Simulation summary

## bare Ru(0001), surface Ru atom (bonded to 9 Ru, and to W of the adsorbate; 0.1 Å below the adsorbate-free surface's top heavy atom) beside intact adsorbed WCl5, coverage 0.99 per nm²
r2SCAN+rVV10 results
remark: at best metastable, as a reacted form is lower
shortest bond length Ru-Ru: 2.52 Å
longest bond length Ru-Ru: 2.74 Å
bond length Ru-W (to the adsorbate): 2.47 Å